First-principles data

According to DFT (LDA), cubic BaF2 (Fm-3m) (+3% strain applied along the [110] axis) has a strain energy of 3.541 meV atom⁻¹ and a uniaxial stress (tension positive) of 2.233 GPa.

At the PET-OMAD-S (machine-learned potential) level, tetragonal LiInO2 ((001) in-plane biaxial strain of -1%) shows a strain energy of 1.651 meV atom⁻¹ and a mean in-plane stress σ∥ (positive = tensile) of -2.381 GPa.